Computed values

## NaAlPH [P63mc], at 2.5 GPa
r2SCAN results
calculated smallest direct gap: 3.397 eV

## orthorhombic BeSe2Zn [Pna2_1], under 1.5 GPa
TASK results
calculated smallest direct gap: 4.247 eV

## rhombohedral BGaP2 [R3m], (10-10) in-plane biaxial strain of +1%
LDA results
calculated smallest direct gap: 1.231 eV

## trigonal AlN4Sc2Y [P3m1]
r²SCANh results
calculated smallest direct gap: 2.849 eV

## zinc-blende BeS [F-43m]
WC results
calculated smallest direct gap: 5.538 eV

## rhombohedral Bi2NaO6Ta [R3], under biaxial strain of +3% in the (10-10) plane, other dimensions fixed
AM05 results
calculated smallest direct gap: 3.127 eV

## SrRhO6I [P312]
mTASK results
calculated smallest direct gap: 2.721 eV

## rhombohedral CuLuO2 [R-3m]
DD-RSH-CAM results
calculated smallest direct gap: 5.154 eV